| crystal | space group | case | functional | remark | result |
|---|---|---|---|---|---|
| hexagonal tungsten disilicide | - | Pt-on-Si substitution (Pt_{Si}), 1-in-18 replacement | DFT-HSE06 | - | theoretical E_LUMO − E_HOMO 0.000 eV |
| Sn2Ge3SeTe4 | R3m | (11-20) surface, 4.3 Å film | DFT-PBEsol | - | VBM depth below vacuum 4.52 eV |
| Y2SSe2 | Cmcm | neutral He interstitial, 30-atom cell, from the pure elements | r²SCAN+D3(BJ) | - | defect formation energy 0.95 eV |
| tetragonal Rh3MnHf4 | P4/mmm | (110)-oriented surface, 9.1 Å thick film | DFT-HSE06 | - | electron work function 4.18 eV |
| InGa6Sb7 | Cm | neutral Sb vacancy (site 7 of 7), 42-atom cell, from the pure elements | r²SCAN+D3(BJ) | doubtful | defect formation energy 3.22 eV |
| monoclinic PtMnSe4 | C2/m | - | DFT-r2SCAN | not the ground state; doubtful: the moment doesn't fit the electron count, so bands are partly filled on this k-mesh | highest spin magnetic moment among all atomic sites 3.529 μB |
| orthorhombic Cd2GeAs4 | Pnma | Ta-on-Cd substitution (Ta_{Cd}), 1-in-8 replacement | DFT-PBEsol | - | theoretical E_LUMO − E_HOMO 0.000 eV |
| orthorhombic SnPtTe | Pca2_1 | neutral Sn-site vacancy (V_{Sn}), 24 atoms/cell | DFT (LDA) | - | DOS within ~0.4 eV of E_F 0.303 states/eV per atom |